Simulation summary

DFT-r2SCAN gives Hf2CrPd [Fm-3m] a volume of 17 Å³/atom. DFT (LDA) gives Rb2AuCuSe2 [C2/m, No. 12] (remark: without LO-TO splitting) a top optical phonon of 329 cm-1. rVV10 predicts that SiF4 [I-43m, No. 217] (at 4 GPa) (remark: without LO-TO splitting) has a top optical phonon of 929 cm-1. AM05 predicts that Sc2Se3 [Pnma, No. 62] has a volume of 20 Å³/atom. rVV10 predicts that In5AlSb4As2 [P3m1, No. 156] (remark: doubtful: it includes the strain energy of another functional's geometry) has an energy of formation of -0.1 eV/atom. PET-OMat-S (machine-learned potential) predicts that NaCaLuH6 [P-6, No. 174] (at 5 GPa) (remark: without LO-TO splitting) has a top optical phonon of 1302 cm-1. vdW-DF3-opt2 gives W2ZrTiN4 [P3m1] a volume of 10 Å³/atom. WC gives AgScS2 [I-42d, No. 122] a mean electron mass of 0.79 m_e. SOGGA gives ReAlSn [I4mm, No. 107] a shear modulus (Hill average) of 130.4 GPa, a Young's modulus (Hill average) of 316.7 GPa, an elastic constant C11 of 315.6 GPa, an elastic constant C12 of 121.0 GPa and an elastic constant C13 of 117.4 GPa. PET-MAD-S 1.6 (machine-learned potential) predicts that Mg2LaCuP3 [P6_3/mmc, No. 194] has a bulk modulus of 65 GPa. DFT-HSE06 gives BaSrIr2Ge6 [Amm2, No. 38] a volume of 21 Å³/atom. DFT-r2SCAN predicts that La2SnSe4 [C2/m, No. 12] (on the lattice of Y2SnSe4) has a lowest optical phonon at the zone centre (negative if imaginary) of 50.83 cm⁻¹, a mean electronic relative permittivity of 8.982 and a long-wavelength refractive index (mean over directions) of 2.997. DFT-r2SCAN predicts that BaCaAg2P2 [P-3m1, No. 164] (remark: doubtful: the gap is so narrow that the bands may be inverted) has a mean electron mass of 0.62 m_e. Experiment gives SnS2 (CdI2 type (C6), P-3m1) a smallest direct gap of 2.88 eV (direct transition, optical absorption). PBEsol+D3 predicts that 4H-SnS2 has a calculated smallest direct gap of 1.534 eV. DFT-PBEsol gives D019 WIr3 (remark: doubtful) a density of states within about 0.2 eV of the Fermi level of 0.592 states/eV per atom. PET-MAD-S 1.6 (machine-learned potential) predicts that Ta2Al3 [P4/m, No. 83] has a volume of 16 Å³/atom. DFT-PBEsol gives Ga2AlP2As [I-4m2, No. 119] (-2.25% biaxial strain in the (001) plane) a volume of 21 Å³/atom. DFT-PBEsol predicts that hcp Ru (-2% uniaxial strain along [1-100]) (remark: doubtful) has an energy relative to the unstrained cell of 9.195 meV/atom. DFT-r2SCAN predicts that RuPt2Li [P4/mmm, No. 123] (on the lattice of RuPt2Au) has a resistivity from phonons at 300 K (in the basal plane) of 12.65 μΩ cm, a resistivity from phonons at 300 K (along c) of 54.37 μΩ cm, an electron-phonon coupling constant λ of 0.527 and an electrons' mean free path at 300 K of 5.059 nm. WC gives TaMnIr2 [P4/mmm, No. 123] a net moment of 0.4 μB/atom. PET-MAD-S 1.6 (machine-learned potential) gives NaAsF6 [R-3, No. 148] a volume of 13 Å³/atom. HISS gives ZrNiCuSi2 [I-4m2, No. 119] (+1.2% uniaxial strain along [100]) a density of states within about 0.2 eV of the Fermi level of 0.183 states/eV per atom, an energy relative to the unstrained cell of 1.267 meV/atom and a uniaxial stress, positive in tension of 2.588 GPa. DFT-r2SCAN gives Li2CdSnSe4 [I-42m, No. 121] a highest zone-centre vibration of the computed cell of 347.9 cm⁻¹. PBEsol+D3 gives CaO2 [Cmcm, No. 63] a volume of 14 Å³/atom.